DFT results

Crystal; Theory; Si–Si distance at the transition state (breaking bond) [Å]; Imaginary frequency of the transition state (magnitude, rigid slab) [1/cm]; net adsorbate charge at the transition state from Bader analysis [e]; Change in forward activation energy on including zero-point energy [eV]
SiH₃SiH₂SiH₂* → SiH₂SiH₂* + SiH₃* on the Sc/Si-terminated ScSi(010) surface (lattice parameters c < a < b); rev-vdW-DF2; 2.52; 162; -1.50; -0.02